Calculations on HfCo5NiGe6 (Cmm2) (at 5 GPa) with GGA-PBEsol yield a total magnetic moment per atom of 0.0 Bohr magnetons per atom.
With GGA-PBE, we obtain for TaVSe₄ (Cmmm) (+1.5% [001] uniaxial strain, lateral dimensions fixed) an average nearest-neighbour interatomic distance of 2.525 angstrom, a minimum distance from V to its nearest neighbors of 2.489 angstrom and a longest V–neighbour distance in the first coordination sphere of 2.619 angstrom.
With HSEsol, we obtain for YAlBN3 (P3m1) a computed minimum direct band gap of 2.934 eV.
Calculations on rutile NiF₂ (P4₂/mnm) (biaxially strained by -0.8% in the (001) plane) with GGA-PBEsol (remark: without LO-TO splitting) yield an ω_max(Γ) of 500 cm^-1.
With WC, we obtain for PdPtFe₂ (Pmmm) a near-Fermi-level density of states (DOS, window half-width ≈ 0.2 eV) of 0.644 states/eV per atom, a Fermi velocity averaged over the Fermi surface of 4.438 10⁵ m/s, a spin polarization near E_F of -44.01 % and a largest local spin magnetic moment μ_spin of 2.825 μB.
With r²SCAN, we obtain for Cu₄NbTi (Amm2) a near-Fermi-level density of states (DOS, window half-width ≈ 0.2 eV) of 0.530 states/eV per atom.
Calculations on Ge₂ZrSnO₆ (R3m) with LDA yield an atomic volume of 13 Å³ per atom.
Calculations on Ni₂CoRu (F4̄3m) with SevenNet-l3i5 (machine-learned potential) yield an atomic volume of 12 Å³ per atom.
With PBEsol0, we obtain for AlGaBAs₃ (P3m1) a computed VBM–CBM gap of 1.3 eV.
With PET-OMat-S (machine-learned potential), we obtain for Mo₂W (P3̄m1) a lowest optical-branch frequency at the BZ center (negative for an imaginary mode) of 174.9 cm^-1.
With LDA, we obtain for Ge₂SiN₄ (Pm) (-2% uniaxial deformation along [010]) an atomic volume of 11 Å³ per atom.
With GGA-PBEsol, we obtain for CuPt-ordered Ga₂PAs (biaxially strained by +1% in the (0001) plane) a lowest optical-branch frequency at the BZ center (negative for an imaginary mode) of 67.17 cm^-1.